formula  functional  remark  material density [g/cc]
a-Ge<sub>0.25</sub>Se<sub>0.46</sub>S<sub>0.29</sub>  r2SCAN+rVV10  a learned potential made the glass  3.54
a-Ge<sub>0.34</sub>As<sub>0.29</sub>Se<sub>0.37</sub>  r2SCAN+rVV10  a learned potential made the glass  4.70